Calculations on iron replacing platinum (site 2 of 5) in CrPt₁₂Pd₃ intermetallic (P4/mmm) (8.33% Fe) with SCAN+rVV10 yield a density of states within about 0.4 eV of the Fermi level of 0.988 states/eV per atom, a spin polarisation near the Fermi level of 9.29 %, a net spin moment of the cell of 9.206 μB and a largest spin moment on one atom of 3.543 μB.
With HSE, we obtain for a neutral As vacancy in In3GaN2As2 (Amm2) (32-atom cell) a density of states within about 0.4 eV of the Fermi level of 0.126 states/eV per atom.
Calculations on aluminum replacing indium in barium copper indium sulfide BaCu₂InS₄ (I4̄2m) (1 in 4) with r²SCAN yield a density of states within about 0.4 eV of the Fermi level of 0.366 states/eV per atom.
Calculations on La₃Pt₂NiIn₃ intermetallic (P31m) with HISS (remark: doubtful: the average over energy may be far from the value at the Fermi level itself, and can even change the other way) yield a density of states within about 0.4 eV of the Fermi level of 0.519 states/eV per atom.
With GGA-PBEsol, we obtain for O substituting for S (next to 1 Cd and 3 Mo) in Mo6CdS8 (R-3) (1 in 16) a density of states within about 0.4 eV of the Fermi level of 0.506 states/eV per atom.
Calculations on a neutral antimony vacancy (next to 4 In) in ordered In₀.₇₅Ga₀.₂₅P₀.₂₅Sb₀.₇₅ (R3m) (32-atom cell) with HSE yield a density of states within about 0.4 eV of the Fermi level of 0.118 states/eV per atom.
Calculations on a free-standing 2D crystal of tantalum tungsten selenide Ta₄WSe₁₀ with WC yield a density of states within about 0.4 eV of the Fermi level of 0.469 states/eV per atom.
Calculations on a neutral hafnium vacancy (12-fold site) in hafnium zirconium oxide Hf₂Zr₂O (P4/mmm) (40-atom cell) with HSEsol yield a density of states within about 0.4 eV of the Fermi level of 0.578 states/eV per atom.
With r²SCAN+rVV10, we obtain for lanthanum replacing titanium in gamma-titanium aluminide (1 in 16) a density of states within about 0.4 eV of the Fermi level of 0.819 states/eV per atom.
Calculations on Mg₇In intermetallic (P6̄m2) with PBEsol+D3(BJ) yield a density of states within about 0.4 eV of the Fermi level of 0.416 states/eV per atom.
With HISS, we obtain for the hafnium selenide HfSe (P6₃/mmc) a density of states within about 0.4 eV of the Fermi level of 0.271 states/eV per atom.
With revTPSS, we obtain for Nb₃CN₂ (Cmc2₁) a density of states within about 0.4 eV of the Fermi level of 0.346 states/eV per atom.